Calculated properties

## monoclinic Al₄RuAgCo₄ (space group P2/m, #10)
DFT-LDA results
remark: doubtful: it includes the strain energy of another functional's geometry
ΔH_mix relative to Co₂AgAl₂ (R-3m) and Co₂RuAl₂ (R-3m): 34.62 meV per atom